DFT results

Within evGW0@r2SCAN, Si$_{\mathrm{Ge}}$ in ordered Mg$_{1.5}$Zn$_{0.5}$GeO$_{4}$ (R$\bar{3}$m) (1 in 4) is found to have a calculated widest DOS gap near the Fermi level E$_{F}$ of 5.843 eV and a calculated occupied-unoccupied gap of 5.843 eV.